formula & space group & case & theory & result \\
\hline
monoclinic Nb$_{3}$Te$_{4}$S$_{2}$ & #12 & - & r2SCAN+rVV10 & layer thickness between outermost nuclei 4.00 Å; layer spacing in the crystal 6.58 Å; shortest contact between layers 3.47 Å \\
monoclinic potassium pyruvate & #14 & - & r2SCAN+rVV10 & layer thickness between outermost nuclei 10.72 Å; layer spacing in the crystal 10.62 Å; shortest contact between layers 2.44 Å \\
monoclinic ZnN$_{2}$H$_{4}$Te & #4 & - & r2SCAN+rVV10 & layer thickness between outermost nuclei 8.10 Å; layer spacing in the crystal 7.13 Å; shortest contact between layers 2.64 Å \\
monoclinic ZnHCl & #14 & - & r2SCAN+rVV10 & layer thickness between outermost nuclei 4.19 Å; layer spacing in the crystal 6.12 Å; shortest contact between layers 3.38 Å \\
monoclinic Ba$_{6}$PdP$_{2}$ & #12 & - & r2SCAN+rVV10 & layer thickness between outermost nuclei 3.53 Å; layer spacing in the crystal 7.66 Å; shortest contact between layers 4.91 Å \\
rhombohedral MgAs$_{2}$Se$_{4}$ & #166 & - & r2SCAN+rVV10 & layer thickness between outermost nuclei 9.54 Å; layer strain when freed -0.2 %; layer spacing in the crystal 12.53 Å; shortest contact between layers 3.72 Å \\
monoclinic C$_{6}$H$_{8}$KNO$_{4}$ & #15 & - & r2SCAN+rVV10 & layer thickness between outermost nuclei 10.52 Å; layer spacing in the crystal 10.72 Å; shortest contact between layers 2.29 Å \\
rhombohedral tantalum diselenide & #160 & layer: kind 2 of 2 & r2SCAN+rVV10 & layer thickness between outermost nuclei 3.33 Å; layer strain when freed -0.3 %; layer spacing in the crystal 6.36 Å; shortest contact between layers 3.64 Å \\
V3S2 & I4/mmm & - & r2SCAN+rVV10 & layer thickness between outermost nuclei 4.95 Å; layer strain when freed -0.2 %; layer spacing in the crystal 7.69 Å; shortest contact between layers 3.53 Å \\
monoclinic InRhF$_{6}$ & #12 & - & r2SCAN+rVV10 & layer thickness between outermost nuclei 2.57 Å; layer spacing in the crystal 4.04 Å; shortest contact between layers 2.77 Å \\
C10H10LiNO3 & C2 & - & r2SCAN+rVV10 & layer thickness between outermost nuclei 13.53 Å; layer spacing in the crystal 12.50 Å; shortest contact between layers 2.31 Å \\
trigonal Sr$_{2}$Ni$_{3}$ & #164 & - & r2SCAN+rVV10 & layer thickness between outermost nuclei 4.73 Å; layer strain when freed 0.3 %; layer spacing in the crystal 8.64 Å; shortest contact between layers 4.49 Å \\
C4H5CdClN2O3 & P21/c & - & r2SCAN+rVV10 & layer thickness between outermost nuclei 7.27 Å; layer spacing in the crystal 6.31 Å; shortest contact between layers 1.70 Å \\
CrHfTe4 & P2/m & - & r2SCAN+rVV10 & layer thickness between outermost nuclei 3.55 Å; layer spacing in the crystal 6.56 Å; shortest contact between layers 3.89 Å \\
trigonal Ni$_{2}$Al$_{2}$Se$_{5}$ & #164 & - & r2SCAN+rVV10 & layer thickness between outermost nuclei 12.16 Å; layer strain when freed 0.0 %; layer spacing in the crystal 15.54 Å; shortest contact between layers 4.01 Å \\
C14H16N2O6Zn & P21/c & - & r2SCAN+rVV10 & layer thickness between outermost nuclei 6.77 Å; layer spacing in the crystal 5.53 Å; shortest contact between layers 1.74 Å \\